DFT results

KTlCl2 (Fm-3m) | r²SCAN+rVV10 | formation energy: -1.7 eV/atom